DFT results

PbBiFeMoO6F(31-2) [Cc]
functional: r2SCAN+rVV10
remark: may be polar
γ_surf: 0.35 J/m^2

Fe3RhAl4 [P4/mmm], (103) surface
functional: DFT-r2SCAN
γ_surf: 2.12 J/m^2

ZrNb3Fe6Ga2(10-11) [P3m1]
functional: DFT-r2SCAN
γ_surf: 2.47 J/m^2

Li5Cd2In2Bi5(71-2) [C2/m]
functional: r2SCAN+rVV10
γ_surf: 0.41 J/m^2

LiBa3RuNb4O15 [Pmc21], (110) surface
functional: DFT-r2SCAN
remark: perhaps lowered by a distortion
γ_surf: 1.09 J/m^2

Sc2Nb3Mn9Al(031) [Imma]
functional: DFT-PBEsol
γ_surf: 2.84 J/m^2

Th3Sb3As [R3c], (41-50) surface
functional: r2SCAN+rVV10
remark: may be polar
γ_surf: 1.22 J/m^2

Ruddlesden–Popper Sr3Ti2O7(001) [I4/mmm]
functional: DFT-r2SCAN
γ_surf: 0.73 J/m^2

HgAs2O6(10-10) [P-31m]
functional: r2SCAN+rVV10
γ_surf: 1.01 J/m^2

Y2BiSe(10-16) [P6_3/mmc]
functional: DFT-r2SCAN
γ_surf: 0.81 J/m^2

Ba3CrS5(0001) [P6_3/mcm]
functional: DFT-r2SCAN
γ_surf: 0.65 J/m^2

KLaVWO6(10-10) [R-3]
functional: DFT-r2SCAN
γ_surf: 1.30 J/m^2

MoRe7Fe4(01-12) [R3m]
functional: DFT-r2SCAN
γ_surf: 2.95 J/m^2

AgCuTh2N2Te2 [P-4m2], (001) surface
functional: DFT-r2SCAN
γ_surf: 0.65 J/m^2

Fe15Ni17(11-20) [R-3m]
functional: DFT-PBEsol
γ_surf: 2.64 J/m^2

rutile GeO2(210)
functional: DFT-r2SCAN
γ_surf: 1.42 J/m^2

rhombohedral B4C(10-14)
functional: DFT-r2SCAN
γ_surf: 3.47 J/m^2

Rb3Cu2O5(001) [Cmcm]
functional: r2SCAN+U
γ_surf: 0.21 J/m^2

ZnSn2Sb2(001) [I4_1/amd]
functional: r2SCAN+rVV10
γ_surf: 0.54 J/m^2

Sr3Ca3Al4Te2O18(10-12) [P321]
functional: DFT-r2SCAN
γ_surf: 1.40 J/m^2

CuFe2GeC2O4F12(001) [C2/c]
functional: r2SCAN+U+rVV10
remark: may be polar
γ_surf: 0.65 J/m^2

Zn2Co3MoS8(100) [P-43m], no spin
functional: DFT-r2SCAN
remark: may be polar
γ_surf: 0.93 J/m^2

Cs2SrCdI6 [R3], (01-15) surface
functional: r2SCAN+rVV10
γ_surf: 0.16 J/m^2

CoPd5Si2(110) [P-1]
functional: DFT-r2SCAN
γ_surf: 1.56 J/m^2

Ca4TiAs4(100) [P-43n]
functional: DFT-r2SCAN
remark: may be polar
γ_surf: 0.75 J/m^2

Cs2MgGe4 [Cmcm], (100) surface
functional: DFT-r2SCAN
γ_surf: 0.25 J/m^2

Cs4(CN)Br3 [Aem2], (011) surface
functional: DFT-r2SCAN
γ_surf: 0.16 J/m^2

ZrMn2Fe6(110) [I4_1/amd]
functional: DFT-r2SCAN
γ_surf: 2.15 J/m^2

FrMoO3F(201) [P4bm]
functional: r2SCAN+rVV10
γ_surf: 0.43 J/m^2

SiO2(10-11) [P3_121]
functional: r2SCAN+rVV10
γ_surf: 1.37 J/m^2
experimental value: surface energy 0.41 J/m² (quartz, (10-11) face, 77 K)

AgTiNS [Pmn21], (010) surface
functional: DFT-r2SCAN
γ_surf: 0.38 J/m^2

CdBr2Cl3(100) [P-1]
functional: r2SCAN+rVV10
remark: may be polar
γ_surf: 0.26 J/m^2